Calculated properties

YSc2Al6(10-10) [P6/mmm, No. 191], 6.7-Å-thick slab | DFT-PBEsol | work function 4.39 eV
Ti2Te(001) [C2/m, No. 12], 9.4-Å-thick slab | DFT-PBEsol | work function 3.75 eV